First-principles data

DFT-PBE gives monoclinic GaN₆Sc₄Y (space group C2, monoclinic) (remark: doubtful) a conduction-band effective mass of 0.30 m_0.
PET-MAD-S 1.6 (machine-learned potential) predicts that orthorhombic B₂CoNi (space group Amm2, orthorhombic) (under biaxial strain of +3% in the (001) plane) has a strain energy of 17.58 meV/atom and a mean biaxial stress (tension positive) of 11.69 GPa.